{"formula": "Ti6PtSb2", "sg": "P-62m", "xc": "r2SCAN meta-GGA", "free-carrier plasma energy without interband screening [eV]": 2.97, "minimum unscreened ħω_p over polarizations [eV]": 1.59, "energy of the lowest-lying plasmon [eV]": 16.90, "negative of the ratio of the real to the imaginary part of the permittivity at 633 nm": 0.09, "solar absorptance of an opaque sample [%]": 43, "luminous transmittance of a 10 nm thick film [%]": 25}